1. gaseous Ni(CO)3(SMe2), name: tricarbonyl(dimethyl sulfide)nickel: binary-encounter-Bethe (BEB) theory on G0W0 levels//ωB97X-D3(BJ) (remark: not checked against measurements) maximum total electron-impact ionization cross section 22.9 Å², position of the maximum in the electron ionisation cross-section 90 eV
2. gaseous GeMeCl, name: chloro(methyl)germanium: binary-encounter-Bethe (BEB) theory on G0W0 levels//ωB97X-D3(BJ) (remark: this method missed its lab check) maximum total electron-impact ionization cross section 10.7 Å²
3. gaseous PtMe2, name: dimethylplatinum: binary-encounter-Bethe (BEB) theory on G0W0 levels//ωB97X-D3(BJ) (remark: not checked against measurements) maximum total electron-impact ionization cross section 15.0 Å², position of the maximum in the electron ionisation cross-section 69 eV
4. gaseous SiClI, name: chloroiodosilylene: binary-encounter-Bethe (BEB) theory on Hartree-Fock orbitals with an ωB97M-V threshold (remark: this method missed its lab check) maximum total electron-impact ionization cross section 11.7 Å²
5. gaseous CdBr, name: cadmium monobromide: binary-encounter-Bethe (BEB) theory on G0W0 levels//ωB97X-D3(BJ) (remark: this method missed its lab check) maximum total electron-impact ionization cross section 9.52 Å²
6. gaseous Al(CF3), name: (trifluoromethyl)aluminium: binary-encounter-Bethe (BEB) theory on G0W0 levels//ωB97X-D3(BJ) (remark: this method missed its lab check) maximum total electron-impact ionization cross section 8.23 Å²
7. gaseous AlH2Br, name: bromodihydridoaluminium: binary-encounter-Bethe (BEB) theory on G0W0 levels//ωB97X-D3(BJ) (remark: this method missed its lab check) maximum total electron-impact ionization cross section 8.31 Å²
8. gaseous TaOF3, name: trifluorooxotantalum: binary-encounter-Bethe (BEB) theory on G0W0 levels//ωB97X-D3(BJ) (remark: not checked against measurements) maximum total electron-impact ionization cross section 8.75 Å², position of the maximum in the electron ionisation cross-section 109 eV
9. gaseous NiCl(OH), name: chloro(hydroxo)nickel: binary-encounter-Bethe (BEB) theory on G0W0 levels//ωB97X-D3(BJ) (remark: not checked against measurements) maximum total electron-impact ionization cross section 8.37 Å², position of the maximum in the electron ionisation cross-section 96 eV
10. gaseous Ru(vtms)(CO)3, name: tricarbonyl(vinyltrimethylsilane)ruthenium: binary-encounter-Bethe (BEB) theory on Hartree-Fock orbitals with an ωB97M-V threshold (remark: not checked against measurements) maximum total electron-impact ionization cross section 28.6 Å², position of the maximum in the electron ionisation cross-section 80 eV
11. gaseous ScCp2(SiH3), name: bis(cyclopentadienyl)(silyl)scandium: binary-encounter-Bethe (BEB) theory on G0W0 levels//ωB97X-D3(BJ) (remark: not checked against measurements) maximum total electron-impact ionization cross section 33.0 Å², position of the maximum in the electron ionisation cross-section 68 eV
12. gaseous nBu, name: butyl radical: binary-encounter-Bethe (BEB) theory on G0W0 levels//ωB97X-D3(BJ) (remark: this method missed its lab check) maximum total electron-impact ionization cross section 11.9 Å²
13. gaseous SeH(OtBu), name: (tert-butoxo)hydridoselenium: binary-encounter-Bethe (BEB) theory on G0W0 levels//ωB97X-D3(BJ) (remark: this method missed its lab check) maximum total electron-impact ionization cross section 18.0 Å²
14. gaseous Ta(NtBu)(NEtMe)3, name: (tert-butylimido)tris(ethylmethylamido)tantalum (TBTEMT): binary-encounter-Bethe (BEB) theory on G0W0 levels//ωB97X-D3(BJ) (remark: not checked against measurements) maximum total electron-impact ionization cross section 55.8 Å², position of the maximum in the electron ionisation cross-section 72 eV
15. gaseous CoEt(CO)4, name: tetracarbonyl(ethyl)cobalt: binary-encounter-Bethe (BEB) theory on G0W0 levels//ωB97X-D3(BJ) (remark: not checked against measurements) maximum total electron-impact ionization cross section 21.6 Å², position of the maximum in the electron ionisation cross-section 94 eV
16. gaseous NiOF, name: fluorooxonickel: binary-encounter-Bethe (BEB) theory on G0W0 levels//ωB97X-D3(BJ) (remark: not checked against measurements) maximum total electron-impact ionization cross section 6.14 Å², position of the maximum in the electron ionisation cross-section 122 eV
17. gaseous GeCl3(hfac), name: trichloro(hexafluoroacetylacetonato)germane: binary-encounter-Bethe (BEB) theory on G0W0 levels//ωB97X-D3(BJ) (remark: this method missed its lab check) maximum total electron-impact ionization cross section 29.3 Å²
18. gaseous VCp(OH), name: (cyclopentadienyl)(hydroxo)vanadium: binary-encounter-Bethe (BEB) theory on Hartree-Fock orbitals with an ωB97M-V threshold (remark: not checked against measurements) maximum total electron-impact ionization cross section 16.0 Å², position of the maximum in the electron ionisation cross-section 78 eV
19. gaseous PbO2, name: lead dioxide: binary-encounter-Bethe (BEB) theory on G0W0 levels//ωB97X-D3(BJ) (remark: this method missed its lab check; too low, as an outer core shell is left out) maximum total electron-impact ionization cross section 7.29 Å²
20. gaseous Ta(NMe2)3, name: tris(dimethylamido)tantalum: binary-encounter-Bethe (BEB) theory on G0W0 levels//ωB97X-D3(BJ) (remark: not checked against measurements) maximum total electron-impact ionization cross section 34.1 Å², position of the maximum in the electron ionisation cross-section 68 eV
21. gaseous RuCl3Br, name: bromotrichlororuthenium: binary-encounter-Bethe (BEB) theory on G0W0 levels//ωB97X-D3(BJ) (remark: not checked against measurements; a ground state's spin is unsure) maximum total electron-impact ionization cross section 19.6 Å², position of the maximum in the electron ionisation cross-section 70 eV
22. gaseous SiHMe, name: hydrido(methyl)silicon: binary-encounter-Bethe (BEB) theory on G0W0 levels//ωB97X-D3(BJ) (remark: this method missed its lab check) maximum total electron-impact ionization cross section 7.74 Å²
23. gaseous MgH(iPr), name: hydrido(isopropyl)magnesium: binary-encounter-Bethe (BEB) theory on Hartree-Fock orbitals with an ωB97M-V threshold (remark: this method missed its lab check) maximum total electron-impact ionization cross section 12.1 Å²
24. gaseous CrO2F, name: fluorodioxochromium: binary-encounter-Bethe (BEB) theory on G0W0 levels//ωB97X-D3(BJ) (remark: not checked against measurements) maximum total electron-impact ionization cross section 7.34 Å², position of the maximum in the electron ionisation cross-section 108 eV